DFT results

Within DFT (PBE), La2 Pb1 S4 (I-42d, tetragonal) (ε_[110] = -1.5%, uniaxial) is found to have a cell length a of 8.810 Å, a lattice constant c of 8.793 Å, a crystal density of 5.971 g/cm^3, a mean nearest-neighbour distance of 2.924 Å, a d_min(Pb–first shell) of 2.989 Å and a first-shell Pb bond distance (max.) of 3.213 Å.
Ruddlesden–Popper Sr2FeO3F (-0.5% biaxial strain parallel to (001)) was studied in DFT (PBE), where its lattice strain Δd/d0 of the (001) planes equals 0.382 %.
Within DFT-LDA, Ag4 Mg3 Sc1 (Im-3m, cubic) is found to have a volume per atom of 17.5 Å^3/atom.
TaZrC2 (R-3m) was studied in DFT (PBEsol), where its volume per atom equals 11.7 Å^3/atom.